Simulation summary

| Compound | Space group | Functional | Enthalpy of formation [eV per atom] |
|---|---|---|---|
| SrCuCoF7 | C2/c | r2SCAN+U | -2.7 |